At the HSE06 level, LaZn2Ga3 [P6/mmm, hexagonal] shows an average DOS within approximately ±0.2 eV of the Fermi level of 0.334 states/eV per atom. At the PBEsol level, Ba2TiMnO6 [Fm-3m, cubic] (remark: not the ground state) shows a ΔEf of -2.77 eV/atom.